Calculated properties

PET-OMat-S (machine-learned potential) predicts that Pb2Ge3 (space group R3m) has a stiffness matrix element C44 of 14.49 GPa, a ν_VRH of 0.302, a polycrystalline longitudinal elastic wave velocity v_l of 3.081 km/s, a polycrystalline transverse sound velocity of 1.640 km/s and a Debye temperature (elastic) of 172.8 K.

MACE-MPA-0 (machine-learned potential) predicts that rhombohedral K₅CuAs₂ (space group R-3m) has a stiffness matrix element C44 of 3.18 GPa, a ν_VRH of 0.321, a polycrystalline longitudinal elastic wave velocity v_l of 2.889 km/s, a polycrystalline transverse sound velocity of 1.483 km/s and a Debye temperature (elastic) of 156.6 K.

PET-OMat-S (machine-learned potential) predicts that CoRhNi4Zn2C2 (space group I4/mmm) has a stiffness matrix element C44 of 55.09 GPa, a ν_VRH of 0.338, a polycrystalline longitudinal elastic wave velocity v_l of 6.005 km/s, a polycrystalline transverse sound velocity of 2.971 km/s and a Debye temperature (elastic) of 445.9 K.

EAM (force field) gives tetragonal CoPt₂Cu (space group P4/mmm) a stiffness matrix element C44 of 89.62 GPa, a ν_VRH of 0.372, a polycrystalline longitudinal elastic wave velocity v_l of 4.210 km/s, a polycrystalline transverse sound velocity of 1.898 km/s and a Debye temperature (elastic) of 272.1 K.

SevenNet-l3i5 (machine-learned potential) predicts that Ta2Zn2C (space group R-3m) has a stiffness matrix element C44 of 27.98 GPa, a ν_VRH of 0.363, a polycrystalline longitudinal elastic wave velocity v_l of 3.986 km/s, a polycrystalline transverse sound velocity of 1.851 km/s and a Debye temperature (elastic) of 252.2 K.

HSE06 predicts that tetragonal Pt₅ZnSi (space group P4/mmm) has a stiffness matrix element C44 of 83.73 GPa, a ν_VRH of 0.344, a polycrystalline longitudinal elastic wave velocity v_l of 4.427 km/s, a polycrystalline transverse sound velocity of 2.158 km/s and a Debye temperature (elastic) of 292.1 K.

r2SCAN predicts that tetragonal Ni₃Pt₄Cu (space group P4/mmm) (remark: doubtful) has a stiffness matrix element C44 of 123.1 GPa, a ν_VRH of 0.323, a polycrystalline longitudinal elastic wave velocity v_l of 4.670 km/s, a polycrystalline transverse sound velocity of 2.389 km/s and a Debye temperature (elastic) of 336.9 K.

SevenNet-0 (machine-learned potential) predicts that rhombohedral HfZr₃SnO₁₀ (space group R3m) has a stiffness matrix element C44 of 138.3 GPa, a ν_VRH of 0.323, a polycrystalline longitudinal elastic wave velocity v_l of 6.934 km/s, a polycrystalline transverse sound velocity of 3.548 km/s and a Debye temperature (elastic) of 526.7 K.

SevenNet-0 (machine-learned potential) gives hexagonal InBi₂ (space group P6/mmm) a stiffness matrix element C44 of 2.79 GPa and a ν_VRH of 0.459.

LDA gives tetragonal Pb₄SSe₂Te (space group P4/mmm) a stiffness matrix element C44 of 16.13 GPa, a ν_VRH of 0.276, a polycrystalline longitudinal elastic wave velocity v_l of 3.463 km/s, a polycrystalline transverse sound velocity of 1.926 km/s and a Debye temperature (elastic) of 208.6 K.

PET-OMat-S (machine-learned potential) predicts that tetragonal Cu₃AsTe₄ (space group I-42m) has a stiffness matrix element C44 of 20.64 GPa, a ν_VRH of 0.367, a polycrystalline longitudinal elastic wave velocity v_l of 3.508 km/s, a polycrystalline transverse sound velocity of 1.608 km/s and a Debye temperature (elastic) of 179.4 K.

PET-OMat-S (machine-learned potential) gives rhombohedral Lu₂TeS (space group R-3m) a stiffness matrix element C44 of 57.29 GPa, a ν_VRH of 0.304, a polycrystalline longitudinal elastic wave velocity v_l of 3.748 km/s, a polycrystalline transverse sound velocity of 1.987 km/s and a Debye temperature (elastic) of 231.2 K.